Q: What does r²SCAN+rVV10 give for the PtSeS/WS2 vdW heterojunction?
A: The interface binding energy is 16.19 meV/Å^2, the interlayer distance d is 3.395 angstrom and the interface dipole Δ is 0.071 eV.

Task: estimate the r²SCAN+rVV10 result for Au(001) on Y2O3(110) (bixbyite structure) (remark: this method failed a lab check: a work of adhesion's change between two substrates).
Answer: work of interfacial separation per unit area 1.05 J/m^2, W_adh (upper limit 2 × metal surface energy) 1.05 J/m^2 and equilibrium contact angle 104 °

Task: estimate the DFT-r2SCAN result for a ScCu2Ga/O-terminated diamond(001) stack.
Answer: γ_int -3.44 J/m^2

Q: What does r²SCAN+rVV10 with HSE06 band edges give for Cu3VSe4(110) on top of NaI(110)?
A: The Ev(Cu3VSe4) - Ev(NaI) is 1.51 eV and the Ec(Cu3VSe4) - Ec(NaI) is -1.26 eV.

Q: What does r²SCAN+rVV10 with HSE06 band edges give for Imma MgB7(001) on R-3m SnSb2Te4(0001)?
A: The Ev(MgB7) - Ev(SnSb2Te4) is -0.51 eV and the Ec(MgB7) - Ec(SnSb2Te4) is 1.42 eV.

Q: What does r²SCAN+rVV10 with HSE06 band edges give for Ca5P3O12F(11-20) on top of Ag3PSe4(010)?
A: The Ev(Ca5P3O12F) - Ev(Ag3PSe4) is -2.26 eV and the Ec(Ca5P3O12F) - Ec(Ag3PSe4) is 3.96 eV.

Q: What does DFT-HSE06 give for C54-TiSi2(111) contact on Si(001) with La_Ti at the interface (1.12×10¹⁴ atoms/cm²) (remark: a lone dopant may differ; an idealized interface; the same calculation in r2SCAN failed its lab check)?
A: The Schottky barrier height for electrons is 0.39 eV and the p-type SBH is 0.76 eV.

Q: What does r²SCAN+rVV10 give for Co2MnAl(110) on AlInAs2(100) [zincblende (110)] (remark: this method failed a lab check: work of separation)?
A: The interface separation energy is 2.34 J/m^2.

Q: What does r²SCAN+rVV10 give for V3Sb(100) on TaNi2(001)?
A: The interface separation energy is 4.13 J/m^2, the shortest nearest-neighbour distance across the interface is 2.23 angstrom and the V_CPD is -1.70 eV.

Task: estimate the r²SCAN with hybrid band edges result for the Ge/Ti0.7Mg0.3O1.7 interface (remark: a learned potential made the glass; this method failed its lab check).
Answer: conduction band offset (barrier for electrons) 1.511 eV and valence band offset (barrier for holes) 2.858 eV

Task: estimate the r²SCAN+rVV10 result for a Pd(001)/baddeleyite-type HfO2(001) stack (remark: this method failed a lab check: a work of adhesion's change between two substrates).
Answer: work of interfacial separation per unit area 1.48 J/m^2, W_adh (upper limit 2 × metal surface energy) 1.48 J/m^2 and equilibrium contact angle 107 °

Q: What does DFT-r2SCAN give for the crystalline Nb3TiN4/HfSiO4 interface (remark: a learned potential made the glass; this method failed its lab check)?
A: The WF_eff is 3.897 eV.

Q: What does DFT-r2SCAN give for amorphous SiO2/largely crystalline HfO2 with a layer of Cs-Ga oxide containing 75% Cs and 25% Ga (remark: a learned potential made the glass)?
A: The added thickness is 3.468 angstrom and the relative energy per cation (crystalline oxide = 0) is -1.354 eV.

Q: What does DFT-HSE06 give for Cu_i at the Ge/Si(110) heterointerface (1.59×10¹⁴ atoms/cm²) (remark: another sort of site lies lower)?
A: The energy change on moving from the main interface site to an interstitial site in the bulk of silicon is -0.04 eV, the ΔE (interface interstitial minus main interface site) is 0.00 eV, the energy change on moving the impurity from the main interface site to a substitutional site in the second atomic layer of Ge is 0.05 eV and the energy change on moving from the main interface site to an interstitial site in the bulk of germanium is 0.27 eV.

Task: estimate the r²SCAN+rVV10 with HSE06 band edges result for Pnma YFeO3(100) on R-3 ZnTiO3(10-14).
Answer: Ev(YFeO3) - Ev(ZnTiO3) 0.77 eV and Ec(YFeO3) - Ec(ZnTiO3) -0.36 eV

Task: estimate the r²SCAN+rVV10 with HSE06 band edges result for a Mo(100)/BiScO3(010) Schottky contact (remark: this method failed a lab check: a barrier's change between two metals on one substrate).
Answer: Schottky barrier to the conduction band 1.20 eV and Schottky barrier to the valence band 2.38 eV